r2SCAN gives TaNbAs4 (Cm, No. 8) ([001] axis strained uniaxially by -1.5%) a longest distance from Ta to its first shell of neighbours of 3.429 Å and a mean transverse strain of 0.321 %.
r2SCAN gives Ta2O5 (Cmmm) (+2.4% biaxial strain in the (010) plane) a longest distance from Ta to its first shell of neighbours of 2.170 Å and a strain normal to the (010) plane of -1.373 %.
r2SCAN gives tantalum monoboride (Cmcm, No. 63) a longest distance from Ta to its first shell of neighbours of 2.560 Å.
r2SCAN gives Ti2TaMo3 (Cmmm) (-1% uniaxial strain along [100]) a longest distance from Ta to its first shell of neighbours of 2.766 Å and a mean transverse strain of 0.455 %.
r2SCAN predicts that TaPd2 (Immm, No. 71) (under biaxial strain of -2.25% in the (100) plane) has a longest distance from Ta to its first shell of neighbours of 2.976 Å and a strain normal to the (100) plane of 3.492 %.
r2SCAN gives TaRh2 (Cmmm, No. 65) (under biaxial strain of -0.8% in the (001) plane) a longest distance from Ta to its first shell of neighbours of 2.991 Å and a strain normal to the (001) plane of 0.804 %.